Relaxed structures from a DFT study of cyclo[C(CH3)(O)CHCCHCH] adsorbed on Rh(100)

They can include metastable forms and reference structures, such as a clean host or a free molecule. Learned potentials proposed many of the starting structures, and made any amorphous part.

A slab (C6H6ORh80), relaxed in rev-vdW-DF2 with the first 48 atoms held:
93
Lattice="10.7803 0 0 0 10.7803 0 0 0 25" pbc="T T F"
Rh 0 0 6
Rh 2.695 0 6
Rh 5.39 0 6
Rh 8.085 0 6
Rh 0 2.695 6
Rh 2.695 2.695 6
Rh 5.39 2.695 6
Rh 8.085 2.695 6
Rh 0 5.39 6
Rh 2.695 5.39 6
Rh 5.39 5.39 6
Rh 8.085 5.39 6
Rh 0 8.085 6
Rh 2.695 8.085 6
Rh 5.39 8.085 6
Rh 8.085 8.085 6
Rh 1.347 1.347 7.906
Rh 4.043 1.347 7.906
Rh 6.738 1.347 7.906
Rh 9.433 1.347 7.906
Rh 1.347 4.043 7.906
Rh 4.043 4.043 7.906
Rh 6.738 4.043 7.906
Rh 9.433 4.043 7.906
Rh 1.347 6.738 7.906
Rh 4.043 6.738 7.906
Rh 6.738 6.738 7.906
Rh 9.433 6.738 7.906
Rh 1.347 9.433 7.906
Rh 4.043 9.433 7.906
Rh 6.738 9.433 7.906
Rh 9.433 9.433 7.906
Rh 0 0 9.811
Rh 2.695 0 9.811
Rh 5.39 0 9.811
Rh 8.085 0 9.811
Rh 0 2.695 9.811
Rh 2.695 2.695 9.811
Rh 5.39 2.695 9.811
Rh 8.085 2.695 9.811
Rh 0 5.39 9.811
Rh 2.695 5.39 9.811
Rh 5.39 5.39 9.811
Rh 8.085 5.39 9.811
Rh 0 8.085 9.811
Rh 2.695 8.085 9.811
Rh 5.39 8.085 9.811
Rh 8.085 8.085 9.811
Rh 6.723 1.346 11.739
Rh 1.343 1.369 11.708
Rh 4.049 1.359 11.717
Rh 9.426 1.355 11.719
Rh 9.43 4.043 11.726
Rh 1.357 6.744 11.743
Rh 6.736 6.73 11.723
Rh 9.441 6.733 11.721
Rh 1.341 9.418 11.721
Rh 4.06 9.416 11.738
Rh 6.759 9.418 11.714
Rh 9.44 9.428 11.723
Rh 1.37 4.04 11.765
Rh 6.712 4.018 11.764
Rh 4.036 4.052 11.76
Rh 4.033 6.752 11.752
Rh 2.647 0.046 13.512
Rh 10.763 0.006 13.526
Rh 8.112 8.076 13.544
Rh 8.103 10.773 13.534
Rh 5.459 0.017 13.613
Rh 2.641 2.677 13.646
Rh 8.089 2.691 13.558
Rh 10.764 2.697 13.552
Rh 2.689 5.438 13.576
Rh 5.394 5.393 13.553
Rh 8.088 5.39 13.555
Rh 10.775 5.394 13.558
Rh 5.444 8.026 13.582
Rh 0.005 8.081 13.56
Rh 5.396 2.672 13.671
Rh 2.707 8.15 13.745
C 3.367 9.542 15.104
O 3.965 2.259 15.206
C 4.827 9.603 15.322
C 2.818 0.029 15.569
C 5.207 0.169 15.686
H 5.411 8.718 15.659
H 1.837 0.134 16.044
C 3.956 1.001 15.977
H 6.129 0.398 16.229
C 3.859 1.417 17.439
H 2.927 1.975 17.607
H 4.708 2.062 17.706
H 3.865 0.528 18.089

A slab (C6H6ORh80), relaxed in rev-vdW-DF2 with the first 48 atoms held:
93
Lattice="10.7803 0 0 0 10.7803 0 0 0 25" pbc="T T F"
Rh 0 0 6
Rh 2.695 0 6
Rh 5.39 0 6
Rh 8.085 0 6
Rh 0 2.695 6
Rh 2.695 2.695 6
Rh 5.39 2.695 6
Rh 8.085 2.695 6
Rh 0 5.39 6
Rh 2.695 5.39 6
Rh 5.39 5.39 6
Rh 8.085 5.39 6
Rh 0 8.085 6
Rh 2.695 8.085 6
Rh 5.39 8.085 6
Rh 8.085 8.085 6
Rh 1.347 1.347 7.906
Rh 4.043 1.347 7.906
Rh 6.738 1.347 7.906
Rh 9.433 1.347 7.906
Rh 1.347 4.043 7.906
Rh 4.043 4.043 7.906
Rh 6.738 4.043 7.906
Rh 9.433 4.043 7.906
Rh 1.347 6.738 7.906
Rh 4.043 6.738 7.906
Rh 6.738 6.738 7.906
Rh 9.433 6.738 7.906
Rh 1.347 9.433 7.906
Rh 4.043 9.433 7.906
Rh 6.738 9.433 7.906
Rh 9.433 9.433 7.906
Rh 0 0 9.811
Rh 2.695 0 9.811
Rh 5.39 0 9.811
Rh 8.085 0 9.811
Rh 0 2.695 9.811
Rh 2.695 2.695 9.811
Rh 5.39 2.695 9.811
Rh 8.085 2.695 9.811
Rh 0 5.39 9.811
Rh 2.695 5.39 9.811
Rh 5.39 5.39 9.811
Rh 8.085 5.39 9.811
Rh 0 8.085 9.811
Rh 2.695 8.085 9.811
Rh 5.39 8.085 9.811
Rh 8.085 8.085 9.811
Rh 1.357 1.349 11.72
Rh 6.738 1.353 11.744
Rh 9.428 1.352 11.732
Rh 1.342 4.049 11.73
Rh 4.052 4.041 11.741
Rh 6.732 4.044 11.737
Rh 1.333 6.727 11.737
Rh 4.032 6.734 11.723
Rh 6.739 6.731 11.722
Rh 9.435 6.728 11.745
Rh 1.351 9.426 11.719
Rh 4.038 9.439 11.716
Rh 6.736 9.433 11.716
Rh 9.439 9.424 11.717
Rh 4.069 1.367 11.751
Rh 9.42 4.039 11.761
Rh 0.063 2.654 13.542
Rh 5.335 5.423 13.548
Rh 2.695 8.089 13.549
Rh 5.382 8.095 13.542
Rh 8.076 8.115 13.531
Rh 0.01 10.759 13.545
Rh 2.695 10.778 13.55
Rh 5.389 10.759 13.547
Rh 8.096 10.753 13.535
Rh 2.704 2.694 13.55
Rh 2.668 5.396 13.559
Rh 0.011 8.086 13.553
Rh 8.197 2.64 13.675
Rh 5.351 2.725 13.652
Rh 0.031 5.364 13.692
Rh 7.98 5.45 13.71
C 9.504 4.877 15.138
O 6.811 2.706 15.184
C 9.013 3.511 15.435
C 8.537 5.823 15.691
C 7.289 5.116 15.783
H 9.682 2.795 15.937
C 7.572 3.636 16.013
H 8.733 6.857 15.98
H 6.378 5.573 16.18
C 7.38 3.221 17.461
H 7.668 2.168 17.589
H 6.325 3.335 17.751
H 8 3.846 18.122
